A neutral Sr vacancy (3-fold site) in Sr2Zn2Sb2O (P63/mmc) (42-atom cell) was studied in B1WC (remark: doubtful: a hybrid seldom loses a moment, so this one has probably kept a false state from its start), where its calculated widest gap near the Fermi level equals 0.852 eV, its calculated gap between filled and empty levels equals 0.000 eV, its net spin moment of the cell equals 0.000 μB and its largest spin moment on one atom equals 0.000 μB. RbAg3Se2(110) surface (C2/m) (8.3-Å-thick slab) was studied in SCAN+rVV10, where its ionization energy equals 4.4 eV. Within r2SCAN-L, Ga(Sn) (4-fold site) in BaIr2Sn2 (Cmme) (sublattice concentration 1/12) is found to have a density of states within about 0.4 eV of the Fermi level of 0.571 states/eV per atom. Within r2SCAN, La5In3 (C2/c) is found to have a density of states within about 0.4 eV of the Fermi level of 1.016 states/eV per atom. Ta2RuCo2Ni3 (Amm2) was studied in PBEsol, where its bulk modulus equals 257 GPa. An isolated sheet of SnZnTe2 (P63mc) (1 layer thick) was studied in TM (remark: doubtful: it includes the strain energy of another functional's geometry), where its energy of formation equals -0.2 eV/atom. Zn(Al) (8-fold site) in HfNi4Al3 (R-3m) (sublattice concentration 1/12) was studied in PBEsol, where its density of states within about 0.4 eV of the Fermi level equals 0.526 states/eV per atom. Sr8Ag(100) surface (I4/mmm) (6.8-Å-thick slab) was studied in PBEsol, where its calculated band gap equals 0.0 eV.